Simulation summary

Compound & Symmetry & System & Theory & Result \\
\hline
ordered Cd$_{0.25}$Zn$_{0.75}$Se & P$\bar{4}$3m & K dopant on a Cd site ($\mathrm{K_{Cd}}$) & the study of a defect (r²SCAN, against HSE06's band edges, with one trapped carrier's self-interaction removed) & defect formation energy (DFE) with E$_F$ at the center of the band gap, under defect-favoring growth conditions 2.00 eV \\
zinc-blende InP & F-43m & interstitial Ag & the study of a defect (r²SCAN, against HSE06's band edges) & defect formation energy (DFE) with E$_F$ at the center of the band gap, under defect-favoring growth conditions 1.26 eV \\
Zr$_2$ON$_2$ & C2/m & Sc dopant on a Zr site ($\mathrm{Sc_{Zr}}$) & the study of a defect (r²SCAN, against HSE06's band edges, with one trapped carrier's self-interaction removed) & defect formation energy (DFE) with E$_F$ at the center of the band gap, under defect-favoring growth conditions 1.20 eV; defect luminescence band maximum 2.09 eV; classical energy barrier to non-radiative capture at the defect 2.01 eV \\
monoclinic gallia & - & Ni dopant on a Ga site ($\mathrm{Ni_{Ga}}$) & the study of a defect (r²SCAN, against HSE06's band edges) & defect formation energy (DFE) with E$_F$ at the center of the band gap, under defect-favoring growth conditions 1.05 eV \\